DFT results

We ran WC on GeBiGaSe4 (space group I-4m2, tetragonal) and found that its ΔEf is -0.23 eV/atom.
We ran rev-vdW-DF2 on BeSrF4 (space group Pmmn, orthorhombic) and found that its ΔEf is -3.75 eV/atom.
When SiGe5N8 (space group Pm) is calculated with rVV10 (remark: doubtful: it includes the strain energy of another functional's geometry), the ΔEf is -0.21 eV/atom.
When Co2PtSi6 (space group Immm, orthorhombic) is calculated with DFT-r2SCAN (remark: doubtful: it includes the strain energy of another functional's geometry), the ΔEf is -0.43 eV/atom.
When SnI2 (C2/m) is measured, the formation enthalpy is -143.5 kJ/mol (298 K). We ran DFT (LDA) on SnI2 (space group Pnma) (remark: doubtful: it includes the strain energy of another functional's geometry) and found that its ΔEf is -0.80 eV/atom.
We ran DFT-PBE on La2FeScO6 (space group P4/mmm, tetragonal) and found that its ΔEf is -2.84 eV/atom.
When TaMoN2 (space group P63/mmc) is calculated with optB88-vdW, the ΔEf is -0.84 eV/atom.
When MnCoNi2 (space group Pmm2, orthorhombic) is calculated with AM05 (remark: doubtful: it includes the strain energy of another functional's geometry), the ΔEf is 0.00 eV/atom.
When FePtNi2 (space group Pmm2) is calculated with SevenNet-l3i5 (machine-learned potential), the ΔEf is -0.12 eV/atom.
When Al6PAs3Sb2 (space group P3m1, trigonal) is calculated with DFT-PBEsol (remark: doubtful: it includes the strain energy of another functional's geometry), the ΔEf is -0.18 eV/atom.
We ran MACE-MPA-0 (machine-learned potential) on AuLi7O4 (space group R-3m, rhombohedral) and found that its ΔEf is -1.46 eV/atom.
When Sn2PtS5Se (space group Cm) is calculated with r²SCAN+rVV10 (remark: doubtful: it includes the strain energy of another functional's geometry), the ΔEf is -0.57 eV/atom.